Calculated properties

Task: estimate the GFN1-xTB (tight binding) result for ordered In$_{0.5}$Ga$_{0.5}$P (P3m1, No. 156) (-1.6% (0001) biaxial strain).
Answer: energy relative to the unstrained structure 5.686 meV/atom and mean in-plane stress σ$_∥$ (positive = tensile) -2.407 GPa

Q: What does PET-OMAD-S (machine-learned potential) give for Pt$_3$Ta$_5$Si$_8$ (Pm, No. 6) (+0.75% (001) biaxial strain)?
A: The energy relative to the unstrained structure is 0.994 meV/atom and the mean in-plane stress σ$_∥$ (positive = tensile) is 1.460 GPa.